Computed values

* columbite TiO2, ε_[001] = -0.5%, uniaxial: GFN1-xTB (tight binding) lowest optical phonon frequency at Γ (imaginary shown as negative) 140.2 cm-1
* trigonal ordered In0.75Ga0.25Se0.75S0.25 (P3m1): r²SCAN+rVV10 lowest optical phonon frequency at Γ (imaginary shown as negative) 18.69 cm-1
* cubic NiSc (Pm-3m), +3% biaxial strain parallel to (001): MACE-MPA-0 (machine-learned potential) lowest optical phonon frequency at Γ (imaginary shown as negative) 151.4 cm-1
* orthorhombic BN (Fmm2), ε_[100] = -2.4%, uniaxial: GFN1-xTB (tight binding) lowest optical phonon frequency at Γ (imaginary shown as negative) 624.4 cm-1
* tetragonal ordered Hf0.5Zr0.5TaO4 (P-4m2): SevenNet-l3i5 (machine-learned potential) lowest optical phonon frequency at Γ (imaginary shown as negative) -63.90 cm-1
* tetragonal ordered Sn0.1Si0.9 (I-4m2), ε_[001] = +0.5%, uniaxial: GFN1-xTB (tight binding) lowest optical phonon frequency at Γ (imaginary shown as negative) 54.64 cm-1
* PdFePt3Ni3 (P-4m2): PET-OMat-S (machine-learned potential) lowest optical phonon frequency at Γ (imaginary shown as negative) 87.61 cm-1
* trigonal ordered Ga0.5In0.5CuO2 (P-3m1): MACE-MPA-0 (machine-learned potential) lowest optical phonon frequency at Γ (imaginary shown as negative) 44.70 cm-1